DFT results

At the r2SCAN with HSE06 band edges level, a Tm substitutional on Ta in alumotantite (aluminum tantalate) (in the growth that favours it most) (remark: further charges may be stable) shows an energy of defect formation with the Fermi level at the gap centre of 1.43 eV.
According to hybrid DFT (HSE06), a S substitutional on O neighboring Li at an interstitial site in zincite (zinc oxide) has a pair binding energy for ($\mathrm{S_{O}}$-$\mathrm{Li_{i}}$)$^{1+}$ from $\mathrm{S_{O}}^{0}$ + $\mathrm{Li_{i}}^{1+}$ (energy cost of separating the pair) of 0.14 eV.
At the hybrid DFT (HSE06) level, the BiAgLa$_{2}$S$_{5}$(001) surface (Pnma, orthorhombic) (outermost layer Ag, subsurface S, from the bulk band edges) shows an ionisation energy of 5.48 eV.
According to DFT (r2SCAN), the half-Heusler SnAuEr(311) surface (F$\bar{4}$3m, cubic) (outermost layer a half-occupied layer of Au, subsurface Sn and, on the other side, outermost layer a half-occupied layer of Au, subsurface Er) has an averaged surface energy E$_{surf}$ of 1.50 J m⁻² and a half the trace of the mean surface stress tensor (tensile positive) of 0.5 N/m.
According to r2SCAN with HSE06 band edges, O vacancy in ZnGa2O4 (Imma) (site 8h at 0 0.01 0.24) (remark: further charges may be stable) has a (2+/1+) thermodynamic transition level above the valence band edge of 2.10 eV, a (2+/1+) thermodynamic transition level below the conduction band edge of 1.26 eV, a (1+/0) thermodynamic transition level above the valence band edge of 2.20 eV and a (1+/0) thermodynamic transition level below the conduction band edge of 1.17 eV.
According to r2SCAN with HSE06 band edges, a N substitutional on O in bismuth phosphate (P2$_{1}$/m, monoclinic) (site 2e at 0.76 0.25 0.32, in the growth that favours it most) has an energy of defect formation with the Fermi level at the gap centre of 1.65 eV.
According to DFT (r2SCAN), the SnDyLi(10$\bar{1}$0) surface (P6$_{3}$mc, hexagonal) (outermost layer 2 Dy, subsurface Li$_{2}$Sn$_{2}$) has a directionally averaged tensile surface stress of -0.3 N/m.
According to DFT (r2SCAN), the Re$_{5}$Ce$_{12}$C$_{15}$(0001) surface (P$\bar{6}$2m, hexagonal) (outermost layer Ce$_{6}$Re$_{2}$C$_{6}$, subsurface Ce$_{6}$Re$_{3}$C$_{9}$) has a WF of 3.01 eV.
According to DFT (r2SCAN), the Zn$_{6}$TiSc$_{5}$(100) surface (Cmmm, orthorhombic) (outermost layer Zn6TiSc5, subsurface Zn6TiSc5) has a surface energy of 1.42 J m⁻².
At the hybrid DFT (HSE06) level, the BaGaBO$_{3}$F$_{2}$(10$\bar{1}$2) surface (P6$_{3}$/m, hexagonal) (outermost layer F (out of OF), subsurface O (out of OF) and F, from the bulk band edges) shows an ionisation energy of 8.96 eV.
According to r2SCAN+rVV10 with HSE06 band edges, a Ge substitutional on P in BaP$_{3}$ (C2/m, monoclinic) (site 4i at 0.41 0 0.02, in the growth that favours it most) has a formation energy at the VBM for charge state +1 of 0.74 eV, a formation energy at the VBM for charge state 0 of 0.91 eV and a formation energy at the VBM for charge state -1 of 1.39 eV.
According to DFT (r2SCAN), the indium gallium zinc oxide(11$\bar{2}$0) surface (R3m, rhombohedral) (outermost layer ZnInGaO$_{4}$, subsurface ZnInGaO$_{4}$) has a surface energy of 1.24 J m⁻².
At the r2SCAN+rVV10 level, the neutral Ba vacancy in Al$_{2}$BaAs$_{2}$ (P2$_{1}$/c, monoclinic) (Ba-rich) shows an energy of formation of 4.64 eV.
At the r2SCAN+rVV10 level, the LaCa$_{2}$SrTe$_{4}$(001) surface (P2/m, monoclinic) (outermost layer a half-occupied layer of SrCa, subsurface 2 Te) shows a directionally averaged tensile surface stress of 0.0 N/m.
According to DFT (r2SCAN), the Rh$_{5}$NiMg$_{2}$B$_{2}$(110) surface (P4/mbm, tetragonal) (outermost layer 2 Ni, subsurface MgRh$_{2}$ and, on the other side, outermost layer MgRh$_{2}$, subsurface B) has an averaged surface energy E$_{surf}$ of 2.05 J m⁻² and a half the trace of the mean surface stress tensor (tensile positive) of 2.0 N/m.
According to DFT (r2SCAN), the (001) surface of La3BiO7 (Cmcm) (ending in 2 O over LaBi, from the bulk band edges) has an ionisation energy of 5.87 eV.
At the r2SCAN with HSE06 band edges level, H at an interstitial site in CuAu-ordered AlGaN$_{2}$ (P$\bar{4}$m2, tetragonal) (in the growth that favours it most) shows a formation energy at the VBM for charge state +1 of -0.08 eV and a formation energy at the VBM for charge state -1 of 5.70 eV.
At the r2SCAN+rVV10 with HSE06 band edges level, a F substitutional on Se in InCd$_{2}$AgSe$_{4}$ (I$\bar{4}$2m, tetragonal) (in the growth that favours it most) (remark: further charges may be stable) shows a formation energy at the VBM for charge state +1 of 0.66 eV and a formation energy at the VBM for charge state -1 of 3.01 eV.
At the r2SCAN with HSE06 band edges level, interstitial As in 4H-SiC (P63mc) (remark: further charges may be stable) shows an unpaired-spin count for q = +3 of 0.00, an unpaired-spin count for q = +2 of 1, an unpaired-spin count for q = +1 of 0.00, an unpaired-spin count for q = 0 of 1 and an unpaired-spin count for q = -1 of 0.00.
At the r2SCAN+rVV10 with HSE06 band edges level, the Zn vacancy in ZnCd$_{3}$Te$_{4}$ (I$\bar{4}$2m, tetragonal) shows a (0/1-) thermodynamic transition level above the valence band edge of 0.33 eV, a (0/1-) thermodynamic transition level below the conduction band edge of 1.38 eV, a (1-/2-) thermodynamic transition level above the valence band edge of 0.46 eV and a (1-/2-) thermodynamic transition level below the conduction band edge of 1.26 eV.
According to DFT (r2SCAN), the (103) surface of YMn2Ge2 (I4/mmm) (ending in Mn over Ge) has a surface energy of 1.01 J m⁻².
According to DFT (r2SCAN), the Co$_{2}$MgB$_{2}$(101) surface (I4/mmm, tetragonal) (outermost layer a half-occupied layer of Mg, subsurface Co) has a surface energy of 2.78 J m⁻².
At the r2SCAN with HSE06 band edges level, the Ga vacancy in Ga$_{2}$Na$_{8}$O$_{7}$ (P2$_{1}$/c, monoclinic) (site 4e at 0.19 0.72 0.15) (remark: further charges may be stable) shows a free-to-bound emission linewidth at room temperature (electron capture in charge state 0) of 0.62 eV.
According to r2SCAN+rVV10, the neutral Sb vacancy in barium hexafluoroantimonate (P$\bar{1}$, triclinic) (Sb-rich) has an energy of formation of 16.38 eV.
According to hybrid DFT (HSE06), the (100) surface of Zn2Sn2AsP3 (C2) (ending in half a plane of P over ZnSn, from the bulk band edges) has an ionisation energy of 5.54 eV.
At the hybrid DFT (HSE06) level, a Mg substitutional on Al neighboring the Al vacancy in corundum (alumina) (remark: Mg_Al–v_Al(-4) may not be converged; Mg_Al–v_Al can rearrange into a lower defect) shows a (3-/4-) thermodynamic transition level above the valence band edge of 2.72 eV and a (3-/4-) thermodynamic transition level below the conduction band edge of 5.38 eV.
At the DFT (r2SCAN) level, the (103) surface of GdPd2Ge2 (I4/mmm) (ending in Pd over Ge) shows a Pd surface-atom displacement along the outward normal, referenced to the slab center of -0.39 angstrom.
At the DFT (r2SCAN) level, the Cr$_{2}$Y$_{2}$C$_{3}$(100) surface (C2/m, monoclinic) (outermost layer C, subsurface Y and, on the other side, outermost layer Y, subsurface Cr) shows an averaged surface energy E$_{surf}$ of 2.07 J m⁻² and a half the trace of the mean surface stress tensor (tensile positive) of 0.4 N/m.
According to r2SCAN+rVV10 with HSE06 band edges, Sb on As's site in SbAs3Se6 (P21/m) (site 2e at 0.91 0.25 0.15, in the growth that favours it most) has a formation energy at the VBM for charge state 0 of -0.01 eV.
At the DFT (r2SCAN) level, the Hg$_{2}$Ca(0001) surface (P6/mmm, hexagonal) (outermost layer a half-occupied layer of Hg, subsurface Ca) shows a directionally averaged tensile surface stress of 0.4 N/m.
According to hybrid DFT (HSE06), the (010) surface of Sr3CaSn4O12 (Pm) (ending in SrCaO2 over O, from the bulk band edges) has a CBM depth below vacuum of 1.85 eV.
At the DFT (r2SCAN) level, Ca on Hf's site next to Ta on Hf's site in monoclinic HfO2 (P21/c) (remark: the host may rearrange around Ca_Hf–Ta_Hf(+1)) shows a (1+/1-) thermodynamic transition level above the valence band edge of 0.16 eV.